Computed values

Within r²SCAN, YIn6 (space group P4/nbm) is found to have a formation energy of -0.24 eV per atom. monoclinic Co3Tl2O8 (space group C2/m) was studied in r²SCAN, where its formation energy equals -1.10 eV per atom. Within HSE06, Sc2CuGa2 (space group P4/mbm) (remark: doubtful: it includes the strain energy of another functional's geometry) is found to have a formation energy of -0.56 eV per atom. triclinic CuAgHgSnS2Se2 (space group P1) was studied in PET-OMAD-S (machine-learned potential), where its formation energy equals -0.25 eV per atom.